Simulation summary

| Formula | Space group | Theory | Result |
|---|---|---|---|
| MoAl9 | P63/m | r²SCAN | cell volume per atom 17.4 Å3/atom |
| Li4Mo5O10 | P-1 | r²SCAN | maximum magnetic moment on an individual atom 1.10 Bohr magnetons; μ_0M_s 0.00 T; FM stabilisation energy against the most favourable competing order -41 meV per magnetic atom |